Calculated properties

Q: What does PBEsol give for Si: the Si(001) surface with 1 B, 2 P and 2 H added, and 2 Si removed, structure aed444?
A: The net change in energy since the start is -2.18 eV.

Q: What does PBEsol give for HfO2: polar orthorhombic HfO2 with 1 N added and 3 O removed, in charge state −1, structure 3f42eb?
A: The net change in energy since the start is 0.10 eV.